{"formula": "V2AuS4(1 0 0)", "sg": "Imm2", "case": "film 7.8 angstroms in thickness", "xc": "r²SCAN", "computed band gap [eV]": 0.0}
{"formula": "Sb4Se3Te3", "sg": "Immm", "case": "(100) surface, 8.5 Å film", "experiment": "bulk Sb2Se1.5Te1.5 (alloy): optical gap 0.09 eV (optical properties)", "xc": "HSE", "computed band gap [eV]": 0.0}
{"formula": "K2NiF4-type Ca2SiO4", "sg": "I4/mmm", "case": "(100) surface, 8.9 Å film", "xc": "PBEsol+D3(BJ)", "computed band gap [eV]": 2.5}
{"formula": "ordered Ba0.5Ca0.5(1 0 1)", "sg": "P4/nmm", "case": "film 8.3 angstroms in thickness", "xc": "WC", "computed band gap [eV]": 0.0}
{"formula": "BiSb2GaTe6", "sg": "Cm", "case": "2D sheet, layer number N = 1", "xc": "rVV10", "computed band gap [eV]": 0.4}
{"formula": "Sc2Co3Si", "sg": "P63/mmc", "xc": "HISS", "computed band gap [eV]": 0.0}
{"formula": "TiV2Mo(1 1 0)", "sg": "Fm-3m", "case": "film 8.6 angstroms in thickness", "xc": "HSEsol", "computed band gap [eV]": 0.0}
{"formula": "FeCo2(1 1 0)", "sg": "C2/m", "case": "film 3.4 angstroms in thickness", "xc": "HSE", "computed band gap [eV]": 0.0}
{"formula": "SrNa2SeS", "sg": "C2/m", "xc": "LDA", "computed band gap [eV]": 2.4}
{"formula": "Pb2CdSSe2", "sg": "I4mm", "case": "(110) surface, 11.9 Å film", "xc": "HSE", "computed band gap [eV]": 1.1}
{"formula": "tetragonal Pt3Al", "sg": "P4/mbm", "xc": "TM", "computed band gap [eV]": 0.0}
{"formula": "Sc5NO5(1 0 0)", "sg": "C2/m", "case": "film 9.4 angstroms in thickness", "xc": "HSE", "computed band gap [eV]": 0.0}